PBEsol run on rhombohedral Ir3PtMn (R3m, rhombohedral), under 2.5 GPa pressure finished: density of states within about 0.2 eV of the Fermi energy = 1.088 states/eV per atom, spin polarization around the Fermi energy = 2.65 %, highest spin moment of any atom = 0.984 μ_B
LDA run on cubic In3S4 (Fd-3m, cubic) finished: calculated band gap = 0.00 eV
HSE06 run on 2H-WS2 (P63/mmc, hexagonal) finished: calculated direct gap Eg,dir = 2.241 eV [experiment: smallest direct gap 1.98 eV (300 K, A exciton transition energy, exciton binding not added)]
HSE12s run on Ag2HgGeS4 (Pmn21), on the lattice of Ag2HgGeSe4 finished: calculated direct gap Eg,dir = 1.292 eV, median energy of optical transitions = 5.537 eV
r2SCAN run on Ca6Sc2O (Fm-3m) finished: volume = 31.2 Å³ per atom
LDA run on rhombohedral Hf2Mn3Ir (R-3m, rhombohedral), 120° spin structure finished: density of states within about 0.2 eV of the Fermi energy = 1.264 states/eV per atom, highest spin moment of any atom = 0.565 μ_B
r²SCAN+rVV10 run on NbHfSTe3 (P3m1) finished: volume = 26.7 Å³ per atom
PET-OMat-S (machine-learned potential) run on orthorhombic Mn3STe2 (Imm2, orthorhombic) (remark: not the ground state; without LO-TO splitting) finished: highest Γ-point phonon frequency = 264 cm⁻¹